First-principles data

* MgTaRu2 (P4/mmm): MACE-MPA-0 (machine-learned potential) formation energy from the elements -0.4 eV/atom
* BaSr<sub>3</sub>Al<sub>8</sub> (P3m1, trigonal), cell parameters taken from BaCa<sub>3</sub>Al<sub>8</sub>: HISS+SOC electronic density of states near the Fermi level (within about 0.4 eV) 0.379 states/eV per atom
* MgGa<sub>2</sub>S<sub>3</sub>Se (P1, triclinic): r2SCAN ρ<sub>calc</sub> 3.484 g/cm3, average nearest-neighbor distance 2.327 Å, unit-cell edge length a 5.548 Å, lattice parameter b 5.622 Å, unit cell dimension c 6.457 Å, mean Mg-site bond distance (CN = 4) 2.491 Å
* CdHgZnTe<sub>3</sub> (Pmm2, orthorhombic): PBEsol bulk elastic modulus 44 GPa
* KTlS (P3m1, trigonal): PBEsol (remark: without LO-TO splitting) highest Γ-point phonon frequency 216 cm⁻¹
* V<sub>2</sub>Pd<sub>5</sub>Rh (I4/mmm, tetragonal): PBEsol electronic density of states near the Fermi level (within about 0.2 eV) 1.125 states/eV per atom, spin polarization near E<sub>F</sub> 74.14 %, modulus of rigidity (Hill average) 103.5 GPa, Young's modulus (Voigt–Reuss–Hill average) 269.2 GPa, C<sub>11</sub> 391.4 GPa, C<sub>12</sub> 111.2 GPa
* BaSrPtI (P2<sub>1</sub>/m, monoclinic): HSE06 softest optical mode frequency at q = 0 (negative if unstable) 39.73 cm⁻¹
* Cd<sub>3</sub>HgSTe<sub>3</sub> (P3m1, trigonal): PET-MAD-S 1.6+D3(BJ) (machine-learned potential) modulus of rigidity (Hill average) 9.97 GPa, Young's modulus (Voigt–Reuss–Hill average) 27.81 GPa, C<sub>11</sub> 59.18 GPa, C<sub>12</sub> 37.92 GPa, C<sub>13</sub> 32.44 GPa, C<sub>33</sub> 74.01 GPa